First-principles data

GaLa3OS5 (Pnma, #62) | r²SCAN | O quadrupolar coupling constant CQ (absolute value) 0.584 MHz | highest ν_NQR(O) 0.175 MHz
La8GeBi3Te4 (R-3m) | r²SCAN+rVV10 | unscreened Drude plasma energy 3.40 eV | lowest plasmon excitation energy 1.01 eV | width of the transparency window above the plasmon 0.18 eV | solar energy absorption of an opaque layer 65 % | light transmittance τv of a 10 nm layer 46 % | hyperbolic spectral bandwidth Δ(ħω) 0.00 eV